Simulation summary

[HSE06+D3(BJ)] monoclinic Sn3TiS4Se4 (Pm): calculated energy separation between the highest filled and lowest empty states = 0.192 eV, calculated largest energy gap near the Fermi level = 0.217 eV
[GFN1-xTB (tight binding)] orthorhombic Ge2Si7C (Imm2), substitutional tin impurity at the germanium site (next to 2 C and 2 Si), dopant: Sn, 10%: calculated energy separation between the highest filled and lowest empty states = 0.000 eV
[PBEsol0] Mg3BN3 (P4/mmm), Ag substituting for Mg (4-fold site), 1 in 24: calculated energy separation between the highest filled and lowest empty states = 1.212 eV, net μ_spin per cell = 1 μ_B, largest local magnetic moment (spin contribution) = 0.320 μ_B
[HSE06 hybrid DFT] tetragonal SnCdCu2Te4 (I-42m), substitutional arsenic impurity at the cadmium site, 1 of 4 replaced: calculated energy separation between the highest filled and lowest empty states = 0.000 eV
[N12] ZnIn2S4, sheet: calculated energy separation between the highest filled and lowest empty states = 0.034 eV
[DFT-LDA] In4GaAl2As7 (R3m), neutral Al-on-In antisite (site 4 of 4), 42-atom cell: calculated energy separation between the highest filled and lowest empty states = 0.000 eV
[DFT (PBEsol)] Ga5Al3As2Sb6 (Pm), Se substituting for As (next to 2 Al and 2 Ga), 1 in 4: calculated energy separation between the highest filled and lowest empty states = 0.000 eV
[HSE06 hybrid DFT] monoclinic CuSr2P2O8 (C2/m), neutral oxygen vacancy (site 1 of 3), periodic cell with 26 atoms (remark: not the ground state): calculated energy separation between the highest filled and lowest empty states = 2.353 eV, net μ_spin per cell = 2 μ_B, largest local magnetic moment (spin contribution) = 0.748 μ_B